Simulation summary

- zinc-blende SiGe [F-43m], vacancy of Si next to interstitial H, an ordered alloy, charge 0, Cs symmetry, local vibrational mode: the 3rd highest of 3, a bend or wag of H across its bond to Ge: r²SCAN share of the mode's kinetic energy (on the defect's H) 0.89, angle of the motion from a ⟨110⟩ direction (for the defect's H) 17 degrees
- diamond cubic elemental silicon [Fd-3m, No. 227], interstitial N atom neighboring a substitutional Sb impurity (N_i–Sb_Si), charge 0, Cs symmetry, local vibrational mode: the 3rd highest of 3, mostly of atoms other than the defect's N: r²SCAN share of the mode's kinetic energy (on a Si 1.79 Å from the defect's N) 0.49, share of the mode's kinetic energy (on a Si 1.74 Å from the defect's N) 0.17, share of the mode's kinetic energy (on a Si 1.71 Å from the defect's N) 0.14, share of the mode's kinetic energy (on the defect's N) 0.08
- α-aluminum(III) oxide [R-3c, No. 167], interstitial H atom neighboring Mg replacing Al (H_i–Mg_Al), charge +2, C1 symmetry, local vibrational mode: the 2nd highest of 3, a bend or wag of H across its bond to O: r²SCAN share of the mode's kinetic energy (on the defect's H) 0.95, share of the mode's kinetic energy (on an O 1.00 Å from the defect's H) 0.03, angle of the motion from the c axis (for the defect's H) 55 degrees
- low quartz (silicon(IV) oxide), N replacing O neighboring Hf replacing Si (NO–HfSi), charge +2, C1 symmetry, local vibrational mode: the only one, mainly a stretch of O-N: r²SCAN (remark: may lie within the host's longitudinal optical band) share of the mode's kinetic energy (on the defect's N) 0.58, share of the mode's kinetic energy (on an O 1.33 Å from the defect's N) 0.38, angle of the motion from the c axis (for the defect's N) 42 degrees
- wurtzite zinc monoxide, interstitial H atom neighboring Li replacing Zn (H_i–Li_Zn), charge 0, C3v symmetry, local vibrational mode: the 2nd highest of 5, a bend or wag of H across its bond to O, 2-fold degenerate: r²SCAN share of the mode's kinetic energy (on the defect's H) 0.66, share of the mode's kinetic energy (on the defect's Li) 0.13, share of the mode's kinetic energy (on an O 0.97 Å from the defect's H) 0.10, share of the mode's kinetic energy (on an O 1.87 Å from the defect's Li) 0.02
- germanium-I, interstitial H atom neighboring an interstitial F atom (H_i–F_i), at the measured lattice, charge 0, C3v symmetry, local vibrational mode: the 3rd highest of 3, a bend or wag of H across its bonds to Ge and Ge, 2-fold degenerate: r²SCAN (remark: the structure may be metastable in r2SCAN) share of the mode's kinetic energy (on the defect's H) 0.91
- beta-Si3N4 [P63/m], C on Si's site next to P on Si's site, charge -1, C1 symmetry, local vibrational mode: the 5th highest of 5, in a phonon gap: r²SCAN (remark: may lie within the host's longitudinal optical band) share of the mode's kinetic energy (on the defect's C) 0.19, share of the mode's kinetic energy (on an N 1.51 Å from the defect's C) 0.15, share of the mode's kinetic energy (on a nearby N) 0.10, share of the mode's kinetic energy (on an N 1.53 Å from the defect's C) 0.10, share of the mode's kinetic energy (on a nearby Si) 0.07, share of the mode's kinetic energy (on an N 1.52 Å from the defect's C) 0.02
- beta-Ga2O3 [C2/m], Li on Ga's site next to interstitial H, charge +1, at a 4-fold site of Ga, Cs symmetry, local vibrational mode: the 2nd highest of 2 found about its light atoms, a bend or wag of H across its bond to O: r²SCAN (remark: further local modes may be missing) share of the mode's kinetic energy (on the defect's H) 0.89, share of the mode's kinetic energy (on a nearby Li) 0.04
- hexagonal gallium mononitride, interstitial H atom neighboring Fe replacing Ga (H_i–Fe_Ga), charge +1, C3v symmetry, local vibrational mode: the 3rd highest of 3, mostly of atoms other than the defect's H, in a phonon gap: r²SCAN share of the mode's kinetic energy (on an N 1.02 Å from the defect's H) 0.47, share of the mode's kinetic energy (on a nearby N, the highest in share of 3 such) 0.14, share of the mode's kinetic energy (on a nearby N, the 2nd highest in share of 3 such) 0.08, share of the mode's kinetic energy (on a nearby N, the 3rd highest in share of 3 such) 0.05, share of the mode's kinetic energy (on the defect's H) 0.03
- zinc-blende GaP [F-43m], O on P's site next to Zn on Ga's site, charge 0, C3v symmetry, local vibrational mode: the highest of 2, 2-fold degenerate: r²SCAN (remark: may lie within the host's longitudinal optical band) share of the mode's kinetic energy (on the defect's O) 0.77
- bixbyite diindium trioxide, interstitial N atom (N_i), charge +2, C1 symmetry, local vibrational mode: the 3rd highest of 3, mostly of atoms other than the defect's N: r²SCAN share of the mode's kinetic energy (on an O 1.36 Å from the defect's N) 0.47, share of the mode's kinetic energy (on an O 1.34 Å from the defect's N) 0.43, share of the mode's kinetic energy (on the defect's N) 0.09
- 4H-carborundum [P63mc, No. 186], interstitial H atom neighboring Be replacing Si (H_i–Be_Si), 4H polytype, charge -1, nearly C3v symmetry, local vibrational mode: the 4th highest of 4, in a phonon gap: r²SCAN share of the mode's kinetic energy (on the defect's H) 0.11, share of the mode's kinetic energy (on the defect's Be) 0.07, share of the mode's kinetic energy (on a nearby Si) 0.07, share of the mode's kinetic energy (on a C 1.79 Å from the defect's Be, the higher in share of 2 such) 0.07, share of the mode's kinetic energy (on a C 1.07 Å from the defect's H) 0.03, share of the mode's kinetic energy (on a C 1.80 Å from the defect's Be) 0.03
- diamond (carbon), interstitial H atom neighboring the C self-interstitial (H_i–C_i), charge +1, Cs symmetry, local vibrational mode: the 4th highest of 6 found about its light atoms, a bend or wag of H across its bond to C: r²SCAN share of the mode's kinetic energy (on the defect's H) 0.89, share of the mode's kinetic energy (on a C 1.46 Å from the defect's C) 0.03, share of the mode's kinetic energy (on a C 1.44 Å from the defect's C) 0.02, angle of the motion from a ⟨110⟩ direction (for the defect's H) 11 degrees
- monoclinic hafnium(IV) oxide [P21/c, No. 14], Y replacing Hf neighboring Si replacing Hf (YHf–SiHf), charge -1, C1 symmetry, local vibrational mode: the 2nd highest of 3, mainly a stretch of O-Si: r²SCAN (remark: the structure may be metastable in r2SCAN) share of the mode's kinetic energy (on an O 1.64 Å from the defect's Si) 0.58, share of the mode's kinetic energy (on the defect's Si) 0.26, share of the mode's kinetic energy (on an O 1.63 Å from the defect's Si) 0.08
- sphalerite-type cadmium(II) telluride, interstitial H atom neighboring As replacing Te (H_i–As_Te), charge 0, C3v symmetry, local vibrational mode: the highest of 3, mainly a stretch of As-H: r²SCAN share of the mode's kinetic energy (on the defect's H) 0.99, angle of the motion from a ⟨111⟩ direction (for the defect's H) 0 degrees
- zinc-blende GaAs [F-43m], As on Ga's site next to Be on Ga's site, charge -1, Cs symmetry, local vibrational mode: the 2nd highest of 3: r²SCAN share of the mode's kinetic energy (on the defect's Be) 0.93, share of the mode's kinetic energy (on an As 2.29 Å from the defect's Be, the higher in share of 2 such) 0.03, share of the mode's kinetic energy (on an As 2.29 Å from the defect's Be, the lower in share of 2 such) 0.03, angle of the motion from a ⟨110⟩ direction (for the defect's Be) 6 degrees
- baddeleyite (zirconium(IV) oxide), interstitial H atom neighboring C replacing O (H_i–C_O), charge +3, at a 3-fold site of O, C1 symmetry, local vibrational mode: the highest of 5, mainly a stretch of C-H: r²SCAN share of the mode's kinetic energy (on the defect's H) 0.93, share of the mode's kinetic energy (on the defect's C) 0.07
- 2H-MoS2 [P63/mmc], O on S's site next to interstitial H, 2H polytype, at the measured lattice, charge +1, C3v symmetry, local vibrational mode: the 3rd highest of 3: r²SCAN share of the mode's kinetic energy (on the defect's O) 0.70, share of the mode's kinetic energy (on the defect's H) 0.04, share of the mode's kinetic energy (on a Mo 2.17 Å from the defect's O, the highest in share of 3 such) 0.04, share of the mode's kinetic energy (on a Mo 2.17 Å from the defect's O, the 2nd highest in share of 3 such) 0.04, share of the mode's kinetic energy (on a Mo 2.17 Å from the defect's O, the 3rd highest in share of 3 such) 0.04, angle of the motion from the c axis (for the defect's O) 0 degrees
- indium gallium zinc oxide (InGaZnO4) [P2/m, No. 10], O self-interstitial neighboring an interstitial H atom (O_i–H_i), Ga and Zn ordered in rows, charge -1, C1 but nearly Cs symmetry, local vibrational mode: the highest of 4 found about its light atoms, mainly a stretch of O-H: r²SCAN (remark: the defect has a further local mode, which wasn't calculated) share of the mode's kinetic energy (on the defect's H) 0.95, share of the mode's kinetic energy (on the defect's O) 0.05
- HfZrO4 [Pc], vacancy of Zr next to interstitial H, polar orthorhombic phase, Hf and Zr in alternate (001) planes, charge -1, C1 symmetry, local vibrational mode: the 2nd highest of 3, a bend or wag of H across its bond to O: r²SCAN share of the mode's kinetic energy (on the defect's H) 0.92, share of the mode's kinetic energy (on an O 0.98 Å from the defect's H) 0.07
- 2H-aluminium nitride, N self-interstitial neighboring an interstitial H atom (N_i–H_i), charge -2, Cs symmetry, local vibrational mode: the 3rd highest of 4: r²SCAN share of the mode's kinetic energy (on the defect's H) 0.92, angle of the motion from the c axis (for the defect's H) 14 degrees